DFT results

crystal; case; theory; remark; result
an isolated pair of neutral Ar and Rb atoms; lowest electronic state found, head-on collision, by centre-of-mass energy; scalar-relativistic CCSD(T); not checked against measurements; "distance of closest approach at 1 eV 2.513 Å; distance of closest approach at 3 eV 2.193 Å; distance of closest approach at 10 eV 1.830 Å; distance of closest approach at 30 eV 1.476 Å; distance of closest approach at 100 eV 1.094 Å; distance of closest approach at 300 eV 0.806 Å"
single gas-phase pair of neutral Si and S atoms; lowest-energy state found, zero impact parameter, as a function of c.m. collision energy; scalar-relativistic CCSD(T); not checked against measurements; "distance of closest approach at 1000 eV 0.4159 Å; distance of closest approach at 3000 eV 0.2507 Å"
single gas-phase pair of neutral Cd and Te atoms; lowest-energy state found, zero impact parameter, as a function of c.m. collision energy; scalar-relativistic LDA; not checked against measurements; "distance of closest approach at 1000 eV 0.726 Å; distance of closest approach at 3000 eV 0.525 Å"
single gas-phase pair of neutral S and Re atoms; lowest-energy state found, zero impact parameter, as a function of c.m. collision energy; scalar-relativistic Hartree-Fock; "not checked against measurements; lacks spin-orbit coupling, which matters here"; "distance of closest approach at 1 eV 1.809 Å; distance of closest approach at 3 eV 1.720 Å; distance of closest approach at 10 eV 1.553 Å; distance of closest approach at 30 eV 1.332 Å; distance of closest approach at 100 eV 1.061 Å"
single gas-phase pair of neutral Cu and Os atoms; lowest-energy state found, zero impact parameter, as a function of c.m. collision energy; scalar-relativistic Hartree-Fock; not checked against measurements; "distance of closest approach at 300 eV 0.866 Å; distance of closest approach at 1000 eV 0.654 Å; distance of closest approach at 3000 eV 0.480 Å"
an isolated pair of neutral Zr and La atoms; lowest electronic state found, head-on collision, by centre-of-mass energy; scalar-relativistic MP2; not checked against measurements; "distance of closest approach at 30 eV 1.517 Å; distance of closest approach at 100 eV 1.239 Å; distance of closest approach at 300 eV 0.970 Å; distance of closest approach at 1000 eV 0.708 Å; distance of closest approach at 3000 eV 0.508 Å"
single gas-phase pair of neutral Y and Ba atoms; lowest-energy state found, zero impact parameter, as a function of c.m. collision energy; scalar-relativistic r2SCAN; not checked against measurements; "distance of closest approach at 1 eV 2.349 Å; distance of closest approach at 3 eV 2.161 Å; distance of closest approach at 10 eV 1.888 Å; distance of closest approach at 30 eV 1.604 Å; distance of closest approach at 100 eV 1.273 Å; distance of closest approach at 300 eV 0.976 Å"
single gas-phase pair of neutral F and Ca atoms; lowest-energy state found, zero impact parameter, as a function of c.m. collision energy; scalar-relativistic ωB97M-V; not checked against measurements; "distance of closest approach at 1000 eV 0.3718 Å; distance of closest approach at 3000 eV 0.2278 Å"
isolated neutral Rb–Rb diatomic system; lowest-energy state found, zero impact parameter, as a function of c.m. collision energy; scalar-relativistic LDA; not checked against measurements; "distance of closest approach at 1000 eV 0.629 Å; distance of closest approach at 3000 eV 0.4464 Å"
single gas-phase pair of neutral Sn and Te atoms; lowest-energy state found, zero impact parameter, as a function of c.m. collision energy; scalar-relativistic MP2; not checked against measurements; "distance of closest approach at 1 eV 1.961 Å; distance of closest approach at 3 eV 1.896 Å; distance of closest approach at 10 eV 1.744 Å; distance of closest approach at 30 eV 1.528 Å; distance of closest approach at 100 eV 1.248 Å; distance of closest approach at 300 eV 1.001 Å"
single gas-phase pair of neutral S and Pt atoms; lowest-energy state found, zero impact parameter, as a function of c.m. collision energy; scalar-relativistic LDA; not checked against measurements; "distance of closest approach at 300 eV 0.825 Å; distance of closest approach at 1000 eV 0.592 Å; distance of closest approach at 3000 eV 0.4174 Å"
single gas-phase pair of neutral Ti and W atoms; lowest-energy state found, zero impact parameter, as a function of c.m. collision energy; scalar-relativistic PBE0; not checked against measurements; "distance of closest approach at 300 eV 0.836 Å; distance of closest approach at 1000 eV 0.621 Å; distance of closest approach at 3000 eV 0.4449 Å"
single gas-phase pair of neutral Nb and Re atoms; lowest-energy state found, zero impact parameter, as a function of c.m. collision energy; scalar-relativistic MP2; "not checked against measurements; less sure, as one determinant describes the pair poorly"; distance of closest approach at 300 eV 0.937 Å
an isolated pair of neutral Se and Re atoms; lowest electronic state found, head-on collision, by centre-of-mass energy; scalar-relativistic CCSD(T); "not checked against measurements; lacks spin-orbit coupling, which matters here"; "distance of closest approach at 1 eV 1.828 Å; distance of closest approach at 3 eV 1.754 Å; distance of closest approach at 10 eV 1.606 Å; distance of closest approach at 30 eV 1.411 Å; distance of closest approach at 100 eV 1.155 Å; distance of closest approach at 300 eV 0.914 Å"
an isolated pair of neutral He and Ti atoms; lowest electronic state found, head-on collision, by centre-of-mass energy; scalar-relativistic LDA; not checked against measurements; "distance of closest approach at 1000 eV 0.2097 Å; distance of closest approach at 3000 eV 0.1081 Å"
an isolated pair of neutral Se and I atoms; lowest electronic state found, head-on collision, by centre-of-mass energy; scalar-relativistic LDA; not checked against measurements; "distance of closest approach at 1000 eV 0.675 Å; distance of closest approach at 3000 eV 0.4754 Å"
single gas-phase pair of neutral I and Cs atoms; lowest-energy state found, zero impact parameter, as a function of c.m. collision energy; scalar-relativistic ωB97M-V; not checked against measurements; "distance of closest approach at 1 eV 2.374 Å; distance of closest approach at 3 eV 2.268 Å; distance of closest approach at 10 eV 2.041 Å; distance of closest approach at 30 eV 1.733 Å; distance of closest approach at 100 eV 1.355 Å; distance of closest approach at 300 eV 1.040 Å"
single gas-phase pair of neutral Si and Re atoms; lowest-energy state found, zero impact parameter, as a function of c.m. collision energy; scalar-relativistic CCSD(T); "not checked against measurements; lacks spin-orbit coupling, which matters here"; "distance of closest approach at 1 eV 1.738 Å; distance of closest approach at 3 eV 1.668 Å; distance of closest approach at 10 eV 1.517 Å; distance of closest approach at 100 eV 1.036 Å"
isolated neutral Zn–Zn diatomic system; lowest-energy state found, zero impact parameter, as a function of c.m. collision energy; scalar-relativistic PBE0; not checked against measurements; "distance of closest approach at 1 eV 2.133 Å; distance of closest approach at 3 eV 1.847 Å; distance of closest approach at 10 eV 1.535 Å; distance of closest approach at 30 eV 1.266 Å; distance of closest approach at 100 eV 1.005 Å; distance of closest approach at 300 eV 0.780 Å"
an isolated pair of neutral Y and Xe atoms; lowest electronic state found, head-on collision, by centre-of-mass energy; scalar-relativistic r2SCAN; not checked against measurements; "distance of closest approach at 1000 eV 0.707 Å; distance of closest approach at 3000 eV 0.500 Å"
single gas-phase pair of neutral Mn and Kr atoms; lowest-energy state found, zero impact parameter, as a function of c.m. collision energy; scalar-relativistic MP2; not checked against measurements; "distance of closest approach at 1000 eV 0.569 Å; distance of closest approach at 3000 eV 0.3933 Å"
an isolated pair of neutral He and Ga atoms; lowest electronic state found, head-on collision, by centre-of-mass energy; scalar-relativistic r2SCAN; not checked against measurements; "distance of closest approach at 1000 eV 0.2272 Å; distance of closest approach at 3000 eV 0.128 Å"
an isolated pair of neutral K and Kr atoms; lowest electronic state found, head-on collision, by centre-of-mass energy; scalar-relativistic ωB97M-V; not checked against measurements; "distance of closest approach at 1 eV 2.523 Å; distance of closest approach at 3 eV 2.196 Å; distance of closest approach at 10 eV 1.828 Å; distance of closest approach at 30 eV 1.474 Å; distance of closest approach at 100 eV 1.093 Å; distance of closest approach at 300 eV 0.805 Å"
single gas-phase pair of neutral Zn and Rh atoms; lowest-energy state found, zero impact parameter, as a function of c.m. collision energy; scalar-relativistic ωB97M-V; not checked against measurements; "distance of closest approach at 1 eV 1.873 Å; distance of closest approach at 3 eV 1.760 Å; distance of closest approach at 10 eV 1.562 Å; distance of closest approach at 30 eV 1.335 Å; distance of closest approach at 100 eV 1.071 Å; distance of closest approach at 300 eV 0.835 Å"
single gas-phase pair of neutral P and Rb atoms; lowest-energy state found, zero impact parameter, as a function of c.m. collision energy; scalar-relativistic PBE0; not checked against measurements; "distance of closest approach at 1 eV 2.196 Å; distance of closest approach at 3 eV 1.914 Å; distance of closest approach at 10 eV 1.604 Å; distance of closest approach at 30 eV 1.334 Å; distance of closest approach at 100 eV 1.041 Å; distance of closest approach at 300 eV 0.759 Å"
single gas-phase pair of neutral Ca and Hg atoms; lowest-energy state found, zero impact parameter, as a function of c.m. collision energy; scalar-relativistic r2SCAN; not checked against measurements; "distance of closest approach at 1000 eV 0.638 Å; distance of closest approach at 3000 eV 0.4498 Å"
an isolated pair of neutral Al and Co atoms; lowest electronic state found, head-on collision, by centre-of-mass energy; scalar-relativistic MP2; not checked against measurements; "distance of closest approach at 100 eV 0.874 Å; distance of closest approach at 300 eV 0.659 Å; distance of closest approach at 1000 eV 0.442 Å; distance of closest approach at 3000 eV 0.2927 Å"
single gas-phase pair of neutral Sr and Re atoms; lowest-energy state found, zero impact parameter, as a function of c.m. collision energy; scalar-relativistic MP2; "not checked against measurements; lacks spin-orbit coupling, which matters here; far from CCSD(T), as second order isn't enough"; distance of closest approach at 10 eV 1.665 Å
single gas-phase pair of neutral Mn and Ir atoms; lowest-energy state found, zero impact parameter, as a function of c.m. collision energy; scalar-relativistic Hartree-Fock; not checked against measurements; "distance of closest approach at 300 eV 0.856 Å; distance of closest approach at 1000 eV 0.644 Å; distance of closest approach at 3000 eV 0.4654 Å"
single gas-phase pair of neutral Mg and V atoms; lowest-energy state found, zero impact parameter, as a function of c.m. collision energy; scalar-relativistic ωB97M-V; not checked against measurements; "distance of closest approach at 1000 eV 0.4208 Å; distance of closest approach at 3000 eV 0.2682 Å"
single gas-phase pair of neutral Cl and Tc atoms; lowest-energy state found, zero impact parameter, as a function of c.m. collision energy; scalar-relativistic r2SCAN; "not checked against measurements; r2SCAN's free Tc atom has a configuration that isn't the lowest in CCSD(T)"; "distance of closest approach at 1 eV 1.695 Å; distance of closest approach at 3 eV 1.632 Å; distance of closest approach at 10 eV 1.486 Å; distance of closest approach at 30 eV 1.280 Å; distance of closest approach at 100 eV 1.019 Å"
single gas-phase pair of neutral He and Te atoms; lowest-energy state found, zero impact parameter, as a function of c.m. collision energy; scalar-relativistic r2SCAN; not checked against measurements; "distance of closest approach at 1 eV 2.058 Å; distance of closest approach at 3 eV 1.516 Å; distance of closest approach at 10 eV 1.182 Å; distance of closest approach at 30 eV 0.939 Å; distance of closest approach at 100 eV 0.685 Å; distance of closest approach at 300 eV 0.4654 Å"